alpha-quartz GeO2 (#152), Li_Ge | HSE | nearest-neighbor Li-O distance (charge state +3): 1.99 Å | distance of the Li atom from the lattice site, charge +3: 2.45 Å | nearest-neighbor Li-O distance (charge state +2): 1.89 Å | distance of the Li atom from the lattice site, charge +2: 2.19 Å | nearest-neighbor Li-O distance (charge state +1): 1.87 Å | distance of the Li atom from the lattice site, charge +1: 1.96 Å